1. HfCl₄(ads) on clean Ru(101̄0), not dissociated, surface concentration 1.09E14 cm-2: vdW-DF2 shortest Hf-Ru bond length between adsorbate and surface 2.65 Å